Computed values

KAsF₆ (potassium hexafluoroarsenate) (R3̄m) by r2SCAN => calculated band-gap energy 6.4 eV